1. Si4CGe3 (Pmm2): SCAN density of states within about 0.4 eV of the Fermi energy 0.066 states/eV per atom
2. CaY2Se4 (Imma), (110) surface, 8.7 Å film: r2SCAN E_vac − E_VBM 5.39 eV
3. VPO5, 2D form: HSE12s computed max. energy gap near EF 3.660 eV, computed E_gap (HOMO-LUMO) 3.660 eV
4. La2AgZn3Ga4 (P-4m2), neutral Zn vacancy (4-fold site), 30-atom cell, from the pure elements: PBEsol defect formation enthalpy ΔHf 1.75 eV
5. LaAg2Zn2 (I4/mmm), (1 0 0) facet, film 6.4 angstroms in thickness: LDA density of states within about 0.2 eV of the Fermi energy 0.756 states/eV per atom
6. K2NiBr5 (I4mm): PBEsol largest on-site spin moment 0.651 μ_B
7. InSnSb (R3m), (11-20) facet, film 4.2 angstroms in thickness: r2SCAN mean NN distance 2.962 angstrom, separation of the film's two opposite outermost atomic planes 2.965 angstrom, closest atom–atom distance 2.849 angstrom
8. WMoGeSi3 (Cmcm), (010) surface, 7.9 Å film: r2SCAN+D3(BJ)+SOC density of states within about 0.2 eV of the Fermi energy 0.395 states/eV per atom
9. In3AsS3 (P1), point defect Sn_As, 1 out of 4: HSE06 (remark: doubtful: a missing or small moment may come from starting with too little spin, or none) computed max. energy gap near EF 0.582 eV, computed E_gap (HOMO-LUMO) 0.000 eV, total spin moment per cell 0.000 μ_B, largest on-site spin moment 0.000 μ_B
10. Fe2Ir (Cmcm): PBEsol (remark: not the ground state; doubtful) computed band gap 0.00 eV
11. InBiO4 (P2/c), point defect Ga_In, 1 out of 4: rev-vdW-DF2 (remark: doubtful: it includes the strain energy of another functional's geometry) energy of substitution -0.29 eV
12. Fe2TlSe2 (I4/mmm), (1 0 0) facet, film 3.6 angstroms in thickness: HSE06 (remark: doubtful) computed band gap 0.34 eV